Computed values

Compound	Symmetry	Theory	Result	observed
Ba2La2Sb3 (barium lanthanum antimonide)	#82	r2SCAN	density 5.91 g/cm³; energy above competing phases 62 meV/atom; cohesive energy 4.11 eV/atom; states at Fermi level 0.81 per eV per atom	-
ordered W0.5Mo0.5O3	#7	r2SCAN	density 5.91 g/cm³; energy above competing phases 4 meV/atom; cohesive energy 6.02 eV/atom	-
KSn2Sb2 (potassium tin antimonide)	#166	r²SCAN+rVV10	density 5.20 g/cm³; energy above competing phases 24 meV/atom; states at Fermi level 0.47 per eV per atom	-
Ni-Os-Ir-Zn compound Ni15OsIr2Zn2	#166	r2SCAN	density 11.59 g/cm³; energy above competing phases 37 meV/atom; cohesive energy 4.77 eV/atom; states at Fermi level 1.01 per eV per atom	-
CeCdF6 (cerium cadmium fluoride)	#148	r2SCAN	density 3.71 g/cm³; energy above competing phases 56 meV/atom; cohesive energy 4.66 eV/atom	-
CsInO2 (cesium indium oxide)	#33	r2SCAN	density 5.42 g/cm³; energy above competing phases 9 meV/atom; cohesive energy 3.86 eV/atom	-
Ta-Pt-Zn compound TaPt5Zn	#123	PBEsol	density 18.49 g/cm³; energy above competing phases 74 meV/atom; states at Fermi level 0.37 per eV per atom	-
Ta8Ir8Sr15NaO48	#1	r2SCAN	density 8.41 g/cm³; energy above competing phases 12 meV/atom; cohesive energy 6.20 eV/atom; states at Fermi level 0.24 per eV per atom	-
Ni15LiSi6Te6	#162	r2SCAN	density 7.00 g/cm³; energy above competing phases 53 meV/atom; cohesive energy 4.46 eV/atom; states at Fermi level 0.48 per eV per atom	-
CsRbSH2Se	#4	r²SCAN+rVV10	density 3.19 g/cm³; cohesive energy 2.89 eV/atom	-
MoOF4	I4	r²SCAN+rVV10	density 3.94 g/cm³; energy above competing phases -36 meV/atom; cohesive energy 4.70 eV/atom	-
Rb2BaO2 (rubidium barium oxide)	#166	r²SCAN+rVV10	density 4.52 g/cm³; energy above competing phases 54 meV/atom; cohesive energy 3.67 eV/atom	-
Cu-Au-Be-Zn compound Cu6Au3Be2Zn4	#139	r2SCAN	density 10.85 g/cm³; energy above competing phases 39 meV/atom; cohesive energy 3.23 eV/atom; states at Fermi level 0.25 per eV per atom	-
Pr-Ir-Ag compound Pr2IrAg	#11	r2SCAN	density 9.30 g/cm³; energy above competing phases -25 meV/atom; states at Fermi level 0.65 per eV per atom	-
KTlBaPt2Ir4B7N7Te12	P3	r²SCAN+rVV10	density 6.99 g/cm³; cohesive energy 5.28 eV/atom	-
TaZnAsO6	#149	r2SCAN	density 7.10 g/cm³; energy above competing phases 133 meV/atom; cohesive energy 5.25 eV/atom	-
Cu2Si2O5	#63	r2SCAN	density 3.09 g/cm³; energy above competing phases 108 meV/atom; cohesive energy 5.56 eV/atom	-
PdCr2O6 (palladium chromium oxide)	#136	r2SCAN	density 5.79 g/cm³; energy above competing phases 25 meV/atom; cohesive energy 4.72 eV/atom; states at Fermi level 0.04 per eV per atom	-
Cs2C12Te3	#10	r²SCAN+rVV10	density 3.64 g/cm³; cohesive energy 6.20 eV/atom; states at Fermi level 0.112 per eV per atom	-
CuPt-type In0.5Ga0.5P	-	r2SCAN	density 4.45 g/cm³; energy above competing phases 42 meV/atom; cohesive energy 3.41 eV/atom	-
HfSeS	P3m1	r2SCAN	density 6.39 g/cm³; energy above competing phases 2 meV/atom; cohesive energy 5.63 eV/atom	-
HgTe	Pmmn	r²SCAN+rVV10	density 8.04 g/cm³; energy above competing phases 23 meV/atom; cohesive energy 1.76 eV/atom	HgTe (F-43m): cohesive energy 1.6 eV per atom (298 K); HgTe (cubic, F-43m): density 8120 kg/m³
La-Ni-Cd compound LaNi4Cd	#216	r2SCAN	density 8.93 g/cm³; energy above competing phases 35 meV/atom; cohesive energy 4.15 eV/atom; states at Fermi level 0.46 per eV per atom	-
La4Pd2I3	P-3m1	r²SCAN+rVV10	density 6.21 g/cm³; energy above competing phases 29 meV/atom; cohesive energy 4.53 eV/atom; states at Fermi level 0.83 per eV per atom	-